Computed values

ZnH + Cl channel of gas-phase ZnHCl dissociation / B2GP-PLYP-D3(BJ)//ωB97X-D3(BJ) (remark: not checked against measurements) / bond cleavage energy at 0 K: 4.57 eV
cubic BeSe (space group F-43m, cubic), CTB on (111), rotational twin / LDA on r2SCAN geometries (remark: not checked against measurements) / fault energy per unit area: 11.2 mJ/m²
two-atom system of uncharged Ti and Y in free space, best candidate found for the electronic ground state / scalar-relativistic r2SCAN / energy difference ΔE between the second-lowest and lowest electronic configurations found at a separation of 0.6 Å: 0.49 eV / energy difference ΔE between the second-lowest and lowest electronic configurations found at a separation of 0.8 Å: 0.92 eV / energy difference ΔE between the second-lowest and lowest electronic configurations found at a separation of 1 Å: 0.05 eV / energy difference ΔE between the second-lowest and lowest electronic configurations found at a separation of 1.1 Å: 0.45 eV / energy difference ΔE between the second-lowest and lowest electronic configurations found at a separation of 1.2 Å: 0.04 eV / energy difference ΔE between the second-lowest and lowest electronic configurations found at a separation of 1.3 Å: 0.35 eV
a-In–Ga–Zn–O with cation ratio In:Ga:Zn = 1:3:6, O atom (bonded to 1 In, 1 Ga and 2 Zn; 2.76 Å from the defect) at an O vacancy holding two H (charge 0; as two H on metals; the missing O was bonded to 1 Ga and 3 Zn; nearest metals Zn at 2.0 Å, Zn at 2.1 Å, Ga at 2.6 Å, Zn at 2.8 Å and Zn at 3.3 Å) / DFT (r2SCAN) (remark: not checked against measurements; a learned potential made the glass; with the core hole its sign may differ) / initial-state ΔBE(O 1s) vs. the O mean in the defect-free film: 0.47 eV / ΔEB(O 1s, initial state) with respect to the same site in the defect-free cell: 0.39 eV
β-Si3N4(0001) with 6.0 OH and 6.0 NH per nm², carrying the product of O-H* + Ru(tmm)(CO)3 → O-Ru(CO)3(tmm·H)*, reaction Ru(CO)3(tmm·H)* + H2 → Ru(CO)2(tmm·H)(H2)* + CO, 1.50 nm² cell, gas at 10 Pa / transition-state theory on ωB97M-V//r2SCAN+rVV10 (remark: not checked against measurements; a lower path may exist; the ligand could probably leave far faster unaided; the slab has a lower form) / Arrhenius activation energy of the reaction from the adsorbed state at 250 °C: 0.94 eV / log10 of the first-order rate constant for reaction of the adsorbed species, in s⁻¹, at 250 °C: 4.4 / log10 of the rate constant of the reverse reaction in s⁻¹ at 250 °C: 9.5 / log10 of the reactive sticking coefficient at 250 °C: -8.3
model native CuO_x surface (Cu2O(100), 5.6 bridge-bonded OH per nm²) relative to an amorphous SiO2 surface (4.1 OH per nm²), initial uptake of MoCl5 after the inhibitor trimethoxy(propyl)silane (100 Pa; a layer with a one-molecule gap in each cell wherever it stays), partial pressure of the precursor: 10 Pa / transition-state theory on r2SCAN+rVV10 (no better than guessing on published processes) (remark: this method missed its lab check on sticking probabilities; first steps on ideal surfaces, not a film's selectivity; one patch of a glass that a learned potential made; the slab has a lower form; this approach missed its lab check on selectivity; uptake on SiO2 may be too low; uptake on oxidised Cu may be too high) / log10 of the uptake rate on oxidised Cu over that on SiO2 at 250 °C: 1.0 / log10 of the uptake rate on oxidised Cu over that on SiO2 at 400 °C: 1.8 / log10 of the uptake rate on oxidised Cu over that on SiO2 at 550 °C: 2.2
gas-phase abstraction Ru(dmpd)2 + H → Ru(CH3C(CH2)CHC(CH2)CH2)(dmpd) + H2, dmpd: 2,4-dimethylpentadienyl / PBE0-D3(BJ)//ωB97X-D3(BJ) (remark: the same calculation in ωB97M-V missed its lab check on transition metals' reaction enthalpies) / enthalpy of reaction at 298 K: -23.4 kJ mol⁻¹
monoclinic InGaZnO4 (space group P2/m, monoclinic), Pt replacing Ga (Pt(Ga)), Ga and Zn ordered in rows, charge 0, spin 1/2, about Cs symmetry, nucleus: In with 6 O at 2.14 to 2.23 Å, 3.64 Å from the atom with the most spin, mean of 2 alike / DD-PBE0 on HSE06 geometries / indium-115 quadrupole coupling constant eQV_zz/h: 164 MHz / atomic spin population (Voronoi partitioning): 0.000 electrons
two-atom system of uncharged H and Te in free space, lowest-lying state found, unrestricted orbitals / scalar-relativistic r2SCAN / number of unpaired electrons (nα − nβ) at r = 0.6 Å: 1 / number of unpaired electrons (nα − nβ) at r = 0.7 Å: 1 / number of unpaired electrons (nα − nβ) at r = 0.8 Å: 1 / number of unpaired electrons (nα − nβ) at r = 0.9 Å: 1 / number of unpaired electrons (nα − nβ) at r = 1 Å: 1 / number of unpaired electrons (nα − nβ) at r = 1.1 Å: 1
gaseous dimethoxydimethylsilane (SiMe2(OMe)2), O atom (bonded to C and Si; one of 2 alike), isolated-molecule calculation / r2SCAN on r2SCAN+rVV10 geometries / O Bader charge (ground state): -1.39 e / final-state partial charge on O from Bader analysis, including the charge of the core hole: -0.78 e
vapor-phase conversion of PtCl2(CO)2 and SiH2I2 into PtClI(CO)2 and SiH2ClI by exchange of ligands / ωB97M-V//ωB97X-D3(BJ) / Eckart tunneling correction factor for the highest transition state at 100 °C: 1 / Eckart tunneling correction factor for the highest transition state at 200 °C: 1 / Eckart tunneling correction factor for the highest transition state at 300 °C: 1 / Eckart tunneling correction factor for the highest transition state at 400 °C: 1
cyclo[CH(SiCl)CHCHCHCH](ads) on NiSi2(111), Si-terminated / r2SCAN+rVV10//rev-vdW-DF2 (remark: the same calculation in rev-vdW-DF2 missed its lab check) / E_form using HCl, SiH4, CH4 and H2 gases as references: 4.60 eV